* cubic Co2NbSn: DFT-r2SCAN G 85.3 GPa, Young's modulus of elasticity 222 GPa, ν 0.30, density ρ 9.36 g/cm3, incompressibility K 188 GPa, universal anisotropic index 0.45 [expt.: density 9.43 g/cm³ (AlCu2Mn type, X-ray density)]